Computed values

| formula | theory | remark | bond dissociation enthalpy, ΔH_298 [kJ mol⁻¹] |
|---|---|---|---|
| gas-phase reaction TiCp(OMe)3 → TiCp(OMe)2 + OMe | CCSD(T)//PBE0-D3(BJ) | not checked against measurements | 359.8 |